First-principles data

DFT-HSE06 gives Ga2Se2S (Imm2, orthorhombic) a net moment of 0.0 μB/atom.
DFT-r2SCAN predicts that CaZn(SeCN)4 (P1, triclinic) has a net moment of 0.0 μB/atom.
r²SCAN+D4 gives VCO4 (Cmm2, orthorhombic) a net moment of 0.0 μB/atom.
DFT-PBEsol predicts that LaPt3Cd4 (P4/mmm) has a net moment of 0.0 μB/atom.
DFT-r2SCAN predicts that Ra2LaSbO6 (Fm-3m, cubic) has a net moment of 0.0 μB/atom.
DFT-r2SCAN predicts that pyrargyrite silver thioantimonite has a net moment of 0.0 μB/atom.
r²SCAN+rVV10 predicts that CsCuSe (Cmcm, orthorhombic) has a net moment of 0.0 μB/atom.
DFT-r2SCAN predicts that LiAgBr2 (Pmn21, orthorhombic) has a net moment of 0.0 μB/atom.
DFT-r2SCAN gives Na2(BF4)(BH4) (P3m1, trigonal) a net moment of 0.0 μB/atom.
DFT-r2SCAN gives BiScO4 (I41md, tetragonal) a net moment of 0.0 μB/atom.
DFT-r2SCAN predicts that Sn2Nb2O7 (I41) has a net moment of 0.0 μB/atom.
rev-vdW-DF2 predicts that Nowotny–Juza lithium zinc nitride has a net moment of 0.0 μB/atom.
DFT-PBEsol predicts that HfTiInC (P63mc) has a net moment of 0.0 μB/atom.
DFT-r2SCAN predicts that Y2CF (R-3m, rhombohedral) has a net moment of 0.0 μB/atom.
r²SCAN+U gives Li2CaMnF6 (R3, rhombohedral) (remark: the magnetic order is undecided) a net moment of 0.5 μB/atom.
DFT (LDA) predicts that Ba2IrPtBr (P-6m2, hexagonal) has a net moment of 0.0 μB/atom.
DFT-HSE06 gives Bi2CdTiO6 (R3, rhombohedral) a net moment of 0.0 μB/atom.
DFT-HSE06 gives CaBi2TiO6 (R3) a net moment of 0.0 μB/atom.
DFT-r2SCAN predicts that AgTaO3 (silver tantalate) (F-43m, cubic) has a net moment of 0.0 μB/atom.
r²SCAN+rVV10 gives Cs2GeI2Cl2 (Fmm2) a net moment of 0.0 μB/atom.
DFT-r2SCAN predicts that Y2Ni2Ga (Immm, orthorhombic) has a net moment of 0.0 μB/atom.
DFT-r2SCAN predicts that Sr2MgAl3 (P63/mmc, hexagonal) has a net moment of 0.0 μB/atom.
DFT-r2SCAN gives Li3P (lithium phosphide) (P6/mmm, hexagonal) a net moment of 0.0 μB/atom.
DFT-r2SCAN gives Y3Au3Sb4 (I-43d, cubic) a net moment of 0.0 μB/atom.
r²SCANh gives Ti2Os (P-3m1) a net moment of 0.0 μB/atom.
r²SCAN+rVV10 predicts that ZrNBr (zirconium nitride bromide) (I-4m2, tetragonal) has a net moment of 0.0 μB/atom.
r²SCAN+rVV10 gives Ba3Au2F4 (Cmmm) a net moment of 0.0 μB/atom.
DFT-r2SCAN predicts that orthorhombic GeS (Pnma) has a net moment of 0.0 μB/atom.
DFT-r2SCAN gives Ra3Pd2Hg4 (P-62m, hexagonal) a net moment of 0.0 μB/atom.
DFT-r2SCAN predicts that Pt2TiGa (I4/mmm) has a net moment of 0.2 μB/atom.
r²SCAN+rVV10 gives Hg3SiS2F6 (P-3m1, trigonal) a net moment of 0.0 μB/atom.
DFT-HSE06 predicts that SbBO4 (I-4, tetragonal) has a net moment of 0.0 μB/atom.